Computed values

With GGA-PBEsol, we obtain for the fergusonite NbO4Sm (110) surface (9.7 Å thick layer) a workfunction of 4.35 eV.
Calculations on the (10-10) surface of YCu3Ga2 in P63/mmc (7.1 Å film) with HISS yield a workfunction of 4.20 eV.
With r2SCAN+SOC, we obtain for the Mo2TaW2 (0001) surface in R-3m (13.7 Å thick layer) a workfunction of 4.03 eV.
With PET-MAD-S 1.6 (machine-learned potential), we obtain for the Rb2SnTe4Zn2 (010) surface in C2/m (8.9 Å thick layer) a specific surface energy of 0.29 J/m^2.
Calculations on Pt substituting for Pd (site 1 of 3) in Sr2Pd4InAs3 in C222 (1 in 12) with HSE yield a ΔE_sub of 0.10 eV.
Calculations on C3TaTi3 in Cmcm with r²SCAN yield an a of 8.712 Å, a length of lattice vector b of 8.630 Å, a c of 4.327 Å, a ρ of 7.363 g/cm^3, a mean nearest-neighbour distance of 2.117 Å and an average distance from Ti to its 5 nearest neighbors of 2.152 Å.
Calculations on a Bi atom occupying a Sc lattice site in ClHSc in R-3m (on 1 of 8 sublattice sites) with rVV10 yield a ΔE_sub of 4.20 eV.
With r2SCAN+D3(BJ), we obtain for a neutral In self-interstitial in AsGa4In2N5 in P3 (36 atoms per supercell, pure elements as reference) an E_form of 7.84 eV.
Calculations on the (11-20) surface of CdHg2Zn2Se5 in R3m (4.2 Å film) with HISS (remark: doubtful: it includes the strain energy of another functional's geometry) yield a specific surface energy of 0.21 J/m^2.
Calculations on Ca3InO in Pm-3m with SevenNet-0 (machine-learned potential) yield a bulk modulus B0 of 52 GPa.
With PET-OMAD-S (machine-learned potential), we obtain for a neutral Pt interstitial in La3RhPt2Sn3 in P31m (27-atom cell, from the pure elements) an E_form of 1.46 eV.
With PET-OMat-S (machine-learned potential), we obtain for a neutral P antisite on the Fe site in FeNb4P in P4/mcc (24 atoms per supercell, pure elements as reference) an E_form of -2.34 eV.
With HSE, we obtain for a (101) film of Mg4GaSn (about 11 Å thick ({111} on the underlying cubic axes), with Al for the outermost Mg) (remark: doubtful) an average DOS within approximately ±0.2 eV of the Fermi level of 0.325 states/eV per atom.
Calculations on a neutral Ta antisite on the vanadium site in C3Nb4TaV in P3m1 (periodic cell with 36 atoms) with HSE yield an average DOS within approximately ±0.4 eV of the Fermi level of 0.272 states/eV per atom.
Calculations on a neutral Mg antisite on the Sn site in GeMg2Rh4Sn in P4/mmm (32 atoms per supercell, pure elements as reference) with PET-OMat-S (machine-learned potential) yield an E_form of -0.32 eV.
Calculations on a neutral H self-interstitial in Fr2H4Mg in I4/mmm (periodic cell with 35 atoms) with PBEsol+SOC (remark: doubtful: differences from other cells or methods may come from unequal k-meshes, smearings or other settings) yield a highest spin moment of any atom of 0.251 μ_B.
With GGA-PBEsol, we obtain for Mn4Co2SnSi in P-4m2 (remark: doubtful) a magnetic moment per atom of 0.75 Bohr magnetons per atom.
Calculations on Cd2Mg2S3Se in P4/mmm with PET-OMat-S (machine-learned potential) yield an average volume per atom of 20.2 Å^3/atom.
With r²SCAN, we obtain for a neutral missing Si atom in AlSc2Si2 in Immm (periodic cell with 40 atoms) an average DOS within approximately ±0.4 eV of the Fermi level of 0.439 states/eV per atom.
Calculations on a Sb atom occupying a Se lattice site in Nb3SeTe7W in Cm (on 1 of 4 sublattice sites) with rev-vdW-DF2 (remark: doubtful: the cells may differ in a second way, such as a distortion that only some of them made, so their differences needn't come from the stated change) yield an average DOS within approximately ±0.4 eV of the Fermi level of 0.674 states/eV per atom.
With DFT-LDA, we obtain for the La2NiO6Zn (11-20) surface in R-3 (8.2 Å thick layer) an electron affinity of 5.91 eV.
With MVS, we obtain for a neutral Al self-interstitial in ordered In0.5Al0.5S in I4/mcm (periodic cell with 32 atoms) an average DOS within approximately ±0.4 eV of the Fermi level of 0.138 states/eV per atom.
With HSE, we obtain for the (10-10) surface of PtNi2Al3 in P-3m1 (7.2 Å film) (remark: doubtful) an average DOS within approximately ±0.2 eV of the Fermi level of 0.323 states/eV per atom.
Calculations on a neutral missing C atom (site 1 of 5) in C5CrTi3Zr in R3m (periodic cell with 40 atoms) with r2SCAN+rVV10 (remark: doubtful: the cells may differ in a second way, such as a distortion that only some of them made, so their differences needn't come from the stated change) yield an average DOS within approximately ±0.4 eV of the Fermi level of 0.324 states/eV per atom.
Calculations on the Al2O7Si2 (010) surface in P2_1/c (4.7 Å thick layer) with N12-SX yield a calculated Eg^dir of 6.082 eV.
With GGA-PBEsol, we obtain for the (0001) surface of Ti3In2 in R-3m (14.6 Å film) a calculated E_gap of 0.00 eV.
With TM, we obtain for the Al8Ir2W (001) surface in Immm (5.5 Å thick layer) an average DOS within approximately ±0.2 eV of the Fermi level of 0.606 states/eV per atom.
Calculations on Ta4VN5 in P-6m2 with PBEsol+DMFT yield a largest persistent d-electron local moment in the paramagnet of 0.059 μ_B and a maximum short-time (τ = 0) d-shell moment of 1.686 μ_B.
With PET-OMAD-S (machine-learned potential), we obtain for the AsCaLi (001) surface in Pnma (7.8 Å thick layer) a specific surface energy of 0.80 J/m^2.
Calculations on a Zr atom occupying a Mg lattice site in B3 MgTe (on 1 of 16 sublattice sites) with r2SCAN+D3(BJ)-ATM yield a net spin magnetisation per cell of 2 μ_B and a highest spin moment of any atom of 1.297 μ_B.
Calculations on the (11-20) surface of Mo4InGeC2 in P-6m2 (7.8 Å film) with GGA-PBEsol yield an average DOS within approximately ±0.2 eV of the Fermi level of 0.654 states/eV per atom.
Calculations on a Pb atom occupying a Si lattice site in chalcopyrite-type P2SiZn (on 1 of 8 sublattice sites) with PBEsol+D3 (remark: doubtful: it includes the strain energy of another functional's geometry) yield a ΔE_sub of 1.77 eV.